First-principles data

Within r2SCAN, Pd3Te in #225 is found to have a density of states N(E) averaged over approximately EF ± 0.2 eV of 0.431 states/eV per atom and a mean magnitude of the group velocity on the Fermi surface of 7.142 10⁵ m/s.